First-principles data

According to r2SCAN+rVV10, polar orthorhombic (Pca21) Hf0.5Zr0.5O2 ((011) film at 0% biaxial strain, one quasi-random Hf16Zr16O64 cell) has a mean bond length at Hf sites of 2.133 angstrom.